crystal; space group; system; theory; remark; result
CoPdGe2Si2; R3m; Al substituting for Si (4-fold site), 1 in 8; r²SCAN+SOC; -; DOS near EF (about ±0.4 eV) 0.257 states/eV per atom
orthorhombic Mn2FePdNi8; #38; neutral H interstitial defect, 24-atom cell; GGA-PBEsol; -; "DOS near EF (about ±0.4 eV) 0.858 states/eV per atom; spin polarisation near the Fermi level -9.07 %; total magnetic moment per cell 28.85 μ_B; highest spin moment of any atom 3.336 μ_B"
NbBSe; R-3m; neutral Se vacancy, 24-atom cell; optB88-vdW; -; DOS near EF (about ±0.4 eV) 0.266 states/eV per atom
Cu3Au-type PtNi3; -; Fe atom occupying a Ni lattice site, 1 in 24; HISS; doubtful: the cells may be in different spin or electronic states, so their differences needn't come from the stated change; "DOS near EF (about ±0.4 eV) 0.295 states/eV per atom; spin polarisation near the Fermi level -39.93 %; total magnetic moment per cell 26.96 μ_B; highest spin moment of any atom 3.677 μ_B"